DFT results

## Zn2Au2Mg in I4/mmm, #139
r2SCAN results
Au NQCC (absolute value): 461 MHz
highest Au NQR frequency: 230 MHz

## IrRhRuMo in Pmmm, #47
r2SCAN results
Ir NQCC (absolute value): 60.6 MHz
highest Ir NQR frequency: 30.6 MHz

## IrBa2Si in P-3m1, #164
r2SCAN results
Ir NQCC (absolute value): 552 MHz
highest Ir NQR frequency: 276 MHz

## NaAuN4O12 in P2_1/c, #14
r2SCAN results
Au NQCC (absolute value): 107 MHz
highest Au NQR frequency: 54.8 MHz

## AuAg3La in P2_1/m, #11
r2SCAN results
Au NQCC (absolute value): 234 MHz
highest Au NQR frequency: 117 MHz

## Ba2LaIr in R3m
r2SCAN results
Ir NQCC (absolute value): 168 MHz
highest Ir NQR frequency: 83.9 MHz

## C12H32Au2Cl8N2O6 in P-1
r²SCAN+rVV10 results
Au NQCC (absolute value): 13.3 MHz
highest Au NQR frequency: 6.99 MHz

## Hf3MnIr2 in P4/mmm
r2SCAN results
Ir NQCC (absolute value): 261 MHz
highest Ir NQR frequency: 130 MHz

## CuMg2Ca3 in Cmcm, #63
r2SCAN results
Cu NQCC (absolute value): 14.5 MHz
highest Cu NQR frequency: 7.28 MHz

## Ba4PdAu2 in C2/m
r2SCAN results
Au NQCC (absolute value): 4.77 MHz
highest Au NQR frequency: 2.67 MHz

## Ti4NbIr in C2/m
r2SCAN results
Ir NQCC (absolute value): 123 MHz
highest Ir NQR frequency: 69.6 MHz

## Ga3IrLa3Ge2 in P-62m, #189
r2SCAN results
Ir NQCC (absolute value): 57.4 MHz
highest Ir NQR frequency: 28.7 MHz

## HgCsSiTe3 in C2/m, #12
r²SCAN+rVV10 results
Hg NQCC (absolute value): 427 MHz
highest Hg NQR frequency: 215 MHz

## IrV2Si in Immm, #71
r2SCAN results
Ir NQCC (absolute value): 719 MHz
highest Ir NQR frequency: 363 MHz
electric field gradient (EFG) Vzz at silicon nuclei: 1.75 ×10²¹ V/m²

## IrCaO3 in P6_322, #182
r2SCAN results
Ir NQCC (absolute value): 482 MHz
highest Ir NQR frequency: 241 MHz

## La2AuO4 in Cmce
r2SCAN results
Au NQCC (absolute value): 421 MHz
highest Au NQR frequency: 210 MHz

## Zr3IrPtAuZn3 in P-6
r2SCAN results
Au NQCC (absolute value): 277 MHz
highest Au NQR frequency: 138 MHz

## CuCaSr3 in P2_1/m, #11
r2SCAN results
Cu NQCC (absolute value): 17.6 MHz
highest Cu NQR frequency: 9.43 MHz

## ZnAu2PdBa8 in P2/m, #10
r2SCAN results
Au NQCC (absolute value): 26.0 MHz
highest Au NQR frequency: 14.3 MHz
electric field gradient asymmetry η at the zinc nucleus: 0.60

## CdHg2MgS4 in I-42m, #121
r²SCAN+rVV10 results
Hg NQCC (absolute value): 17.0 MHz
highest Hg NQR frequency: 8.49 MHz

## OsUBa2O8 in P-1, #2
r2SCAN results
Os NQCC (absolute value): 201 MHz
highest Os NQR frequency: 109 MHz

## AuIrLa2C in P4/mmm, #123
r2SCAN results
Ir NQCC (absolute value): 1451 MHz
highest Ir NQR frequency: 726 MHz
electric field gradient (EFG) Vzz at gold nuclei: -7.07 ×10²¹ V/m²
electric field gradient asymmetry η at the gold nucleus: 0.00
Au NQCC (absolute value): 93.5 MHz
highest Au NQR frequency: 46.8 MHz

## BaN in P-1, #2
r²SCAN+rVV10 results
N NQCC (absolute value): 0.804 MHz
highest N NQR frequency: 0.798 MHz

## NbHgKBr6 in P-31c, #163
r²SCAN+rVV10 results
Hg NQCC (absolute value): 25.9 MHz
highest Hg NQR frequency: 12.9 MHz

## HgMgSi2As4 in I-4, #82
r2SCAN results
Hg NQCC (absolute value): 99.5 MHz
highest Hg NQR frequency: 49.8 MHz

## InAu2Ba2 in P4/mbm, #127
r2SCAN results
Au NQCC (absolute value): 349 MHz
highest Au NQR frequency: 179 MHz

## Au6Ca2Ge in P-3m1, #164
r2SCAN results
Au NQCC (absolute value): 145 MHz
highest Au NQR frequency: 73.2 MHz
electric field gradient (EFG) Vzz at germanium nuclei: 0.39 ×10²¹ V/m²
Ge NQCC (absolute value): 1.87 MHz
highest Ge NQR frequency: 0.312 MHz

## IrRh4Ca2B4 in Fmmm, #69
r2SCAN results
Ir NQCC (absolute value): 507 MHz
highest Ir NQR frequency: 258 MHz
electric field gradient (EFG) Vzz at boron nuclei: 0.85 ×10²¹ V/m²

## TiTa2Ir in Ama2
r2SCAN results
Ir NQCC (absolute value): 80.3 MHz
highest Ir NQR frequency: 44.6 MHz

## Ir2FeV in P4/mmm, #123
r2SCAN results
V NQCC (absolute value): 0.291 MHz

## Au2RuY3 in P4/mmm, #123
r2SCAN results
Au NQCC (absolute value): 67.6 MHz
highest Au NQR frequency: 33.8 MHz

## MgHf2Zn6 in P6/mmm
r2SCAN results
Hf NQCC (absolute value): 1955 MHz
highest Hf NQR frequency: 419 MHz
electric field gradient (EFG) Vzz at zinc nuclei: -6.67 ×10²¹ V/m²
electric field gradient asymmetry η at the zinc nucleus: 0.47
Zn NQCC (absolute value): 19.7 MHz
highest Zn NQR frequency: 5.67 MHz